{"formula": "Sb-doped anatase TiO2 (4 Sb on Ti sites and 1 Ti vacancy per 12 formula units)", "case": "lowest in energy of the arrangements tried, cell shape and volume relaxed, space group P1", "xc": "r2SCAN+rVV10", "remark": "not checked against measurements", "average Ti–ligand bond length [Å]": 1.937, "shortest Ti bond length [Å]": 1.736, "Ti-site ECoN": 5.5, "max. Ti displacement from ideal site [Å]": 0.21, "average Sb–ligand bond length [Å]": 1.975, "shortest Sb bond length [Å]": 1.911}
{"formula": "anatase cell of 16 TiO2 units with 3 Ta and 1 Li occupying Ti positions", "case": "lowest-energy atomic arrangement found, Pmm2 after optimization at zero stress", "xc": "r2SCAN+rVV10", "remark": "not checked against measurements", "average Ti–ligand bond length [Å]": 1.947, "shortest Ti bond length [Å]": 1.822, "Ti-site ECoN": 5.9, "max. Ti displacement from ideal site [Å]": 0.10, "average Ta–ligand bond length [Å]": 1.961, "shortest Ta bond length [Å]": 1.898}